Computed values

According to r2SCAN+rVV10, the band of the C-C stretch of CH bonded to two C and Hf (the lower in wavenumber of 2 such; one mode per cell) at the reacting site after the step O-H* + Hf(MeCp)2Me(OMe) → O-Hf(MeCp)Me(OMe)* + MeCpH on alpha-cristobalite SiO2 (101) surface carrying 4.9 × 10¹⁴ single silanols/cm² (1.6 nm² per periodic cell) (remark: not checked against measurements; the product may have lower forms) has an infrared intensity (per cell, field normal to the surface) of 0.0 km/mol.